When TiVC2 [P4/mmm] is calculated with PW91, the computed VBM–CBM gap is 0.0 eV.